B3 AlAs, selenium-on-arsenic substitution, charge +1, atom: As with 4 Al at 2.44 to 2.47 Å, 4.0 Å from the defect
functional: HSE06 ΔSCF on r²SCAN geometries
remark: such values missed their lab check; one k-point can split like atoms by about 0.3 eV
ΔEB(As 3d) relative to the perfect crystal: 0.36 eV

Sn 2-mer on monolayer hexagonal BN, most stable cluster geometry obtained, surface reaction not included
functional: r²SCAN+rVV10
remark: this method missed its lab check
binding energy per atom relative to isolated adatoms (positive = bound): 0.92 eV
ΔE for detaching one adatom to infinite separation on the surface: 1.84 eV
binding energy per atom relative to free atoms (positive = bound): 1.47 eV

surface obtained by adding 4.8 H atoms per nm² to bare Mo(110), recoil ejection of MoH from the surface, outward-normal kick to the whole MoH group incl. shared ligands, 10 Mo-Mo, 1 Mo-H and 2 H-Mo bonds to the surface, Mo 1.10 Å below the highest atom, 0.84 nm² cell, 0 K, single trajectory at 7.958 eV recoil, departing fragment = kicked atoms plus ligands still attached, minus any that broke away
functional: r²SCAN molecular dynamics
m_sph of the departing fragment at t = 13.99 fs: 0.00 Bohr magnetons
m_sph of the departing fragment at t = 27.19 fs: 2.24 Bohr magnetons
m_sph of the departing fragment at t = 44.79 fs: 3.03 Bohr magnetons
m_sph of the departing fragment at t = 62.39 fs: 3.70 Bohr magnetons
m_sph of the departing fragment at t = 84.39 fs: 4.13 Bohr magnetons
m_sph of the departing fragment at t = 110.79 fs: 4.32 Bohr magnetons

NH2/NH-terminated amorphous Si3N4 (4.3 NH2/nm², 4.3 NH/nm²), band of the bend of NH bonded to Hf and two Si (the higher in wavenumber of 2 such; one mode per cell) at the reacting site after the step N-H* + Hf(NMe2)4 → N-Hf(NMe2)3* + HNMe2, cell area 1.2 nm²
functional: PBEsol
remark: such values missed their lab check in r2SCAN+rVV10; one small patch, and a learned potential made the glass; the product may have lower forms
harmonic vibrational frequency: 1140 cm⁻¹

Si dangling bond (backed by two C and one N) with added NH2 near the interface of nitrided SiO2 on 4H-SiC(11-20), distance 0.7 Å from interface 2 into 4H-SiC
functional: r2SCAN
remark: one site in one model; the site was built around H, so may be tight; a lower structure may be missing; its depth differs with its charge; not checked against measurements
binding energy of NH2 at the defect relative to a free NH2 radical (positive if bound), same charge 0 before and after: 4.28 eV
binding energy (positive if bound) relative to a free NH2 radical (Fermi level at the VBM of 4H-SiC): 3.35 eV
binding energy (positive if bound) relative to a free NH2 radical (Fermi level at mid-gap of 4H-SiC): 4.28 eV
binding energy (positive if bound) relative to a free NH2 radical (Fermi level at the CBM of 4H-SiC): 4.05 eV

hydroxylated α-Al2O3(0001), with 15.3 bridging OH per nm², reaction O-H* + SiH(NMe2)3 → O-SiH(NMe2)2* + HNMe2 (first ligand exchange), 1.37 nm² cell
functional: rev-vdW-DF2//r²SCAN+rVV10
remark: not checked against measurements
overall reaction energy at the best site found, separated reactants to separated products: -0.93 eV

aqueous-phase Si–O bond rupture by H2PO4⁻ in a strained SiO2 model (Si(OH)2-O unit of the Si(OH)2O(SiH2O)2 ring), 3 additional explicit water molecules, 1 M etchant, associative mechanism
functional: r²SCAN-D4/SMD//B3LYP-D4
remark: this method missed its lab check; the change with temperature is unreliable
log10 of the reaction rate per bond in 1/s from the Eyring equation at 80 °C with 1 M etchant: 3.7
log10 of the reaction rate per bond in 1/s from the Eyring equation at 160 °C with 1 M etchant: 3.5

α-cristobalite SiO2(101) with 4.9 Q³ silanols/nm², surface O atom (bonded to Si, and to Ga of the adsorbate; 0.3 Å below the adsorbate-free surface's top heavy atom) beside the adsorbed product of the step O-GaEt2* + O3 → O-GaEt(OOOEt)* (earlier: GaEt3 binds at O-H and loses Et as C2H6), adsorbed at an areal density of 0.61/nm²
functional: HSE06 ΔSCF on r²SCAN+rVV10 geometries
remark: its lab check passed, but had no case like this; the product may have lower forms
BE(O 1s) relative to E_vac of the surface prior to adsorption (single-line experimental calibration): 536.52 eV
oxygen 1s core-electron binding energy shift (ΔCEBE) from the same level in the substrate: -1.44 eV

clean Ir(111) single-crystal surface, ordered monolayer of the carboxylic acid C13H23F3O2 (R-COOH → RCOO* + ½ H2, R = 12,12,12-trifluorododecyl), Γ = 3.14 molecules nm⁻², 1/cell
functional: rev-vdW-DF2
remark: not checked against measurements
work function of the bare surface: 5.79 eV

diamond cubic Si (Fd-3m), N on Si's site next to Pt on Si's site, net spin 0 μB at charge +1 and 1 μB at charge 0
functional: HSE06
remark: one charge is never the lowest (negative U); from an extrapolated curve; such barriers missed their lab check, and real ones can be far lower
ΔEb for electron capture, q = +1 (classical, from potential energy curves along the configuration coordinate): 0.51 eV

reaction SiH3N(CH3)2* → SiH2N(CH3)2* + H* on Si-terminated IrSi(011) (axes b < a < c) precovered with 19.1 Ir per nm², surface cell area 1.57 nm²
functional: r²SCAN+rVV10//rev-vdW-DF2
remark: the same calculation in rev-vdW-DF2 missed its lab check on clean surfaces' barriers; the saddle is mainly another motion than the bond's breaking
ETS relative to the gas-phase reactant: -1.75 eV

the reaction Rh(acac)3* → Rh(CH3C(O)CHC(CH2)O)(acac)2* + H* on Rh(111) precovered with 15.9 Zn per nm², 1.57 nm² cell, acac: acetylacetonate
functional: harmonic transition-state theory on rev-vdW-DF2
remark: this method missed its lab check on clean surfaces' barriers; may be too fast, as any rise to the separated fragments isn't counted
log10 k_fwd (s⁻¹) at 200 °C: -5.0
log10 k_fwd (s⁻¹) at 300 °C: -2.1
log10 k_fwd (s⁻¹) at 400 °C: 0.0
log10 of the reactive sticking coefficient at 300 °C: -16.8

amorphous InGaZnO4 network, reaction Ga-O + CH3OH → Ga-OCH3 + H-O of one molecule with one Ga-O bond, one bond chosen for a low-lying TS, d(Ga–O) = 1.84 Å, ∠Ga–O–Ga = 114° and 152° from this bond, 4 O on the attacked Ga, 3 Ga on the leaving O
functional: rev-vdW-DF2 on r²SCAN+rVV10 geometries
remark: not checked against measurements; a learned potential made the glass; the search is unsure in glasses with a metal
energy of the pre-reaction complex relative to the gas-phase molecule and the bare glass: 0.77 eV

gaseous Mn(OH)(Me-amd)⁻, quintet, anion of: (N,N'-dimethylacetamidinato)(hydroxo)manganese
functional: ωB97X-D3(BJ)
zero-point vibrational energy (ZPVE): 3.870 eV

ZnF2(110) slab with one more ZnF2 unit, ligand transfer F* + TiCl4 → Cl* + TiFCl3, which hands Cl to the added Zn atom (originally bonded to 5 F), 1.65 nm² surface cell
functional: rev-vdW-DF2//r²SCAN+rVV10
remark: not checked against measurements; the product has a lower form
ΔE (separated reactants → separated products): -0.42 eV
product desorption energy: 0.74 eV

clean (010)-oriented NiSi surface (Pnma convention, b shorter than a and c), S atom (in F2S; bonded to 2 F, and to Ni of the surface) of reacted SF4 (split into F2S (on Ni) and 2 × F (on Si)), adsorbed at an areal density of 0.89/nm²
functional: r²SCAN ΔSCF on r²SCAN+rVV10 geometries
remark: not checked against measurements; the thin slab distorts; the surface is metastable, as it has a lower form; other products may be lower
work-function-corrected S 2p3/2 binding energy shift vs. S with 4 bonded F neighbours in SF4 vapour (Φ of the adsorbate-free surface added): -7.82 eV
S 2p3/2 binding-energy shift excluding final-state relaxation, with the pre-adsorption surface work function added (reference: S bonded to 4 F in gas-phase SF4): -3.28 eV
final-state (FS) term of the S 2p3/2 CLS (ref. S bound to 4 F in SF4 gas, adsorbate-free surface WF added): -4.54 eV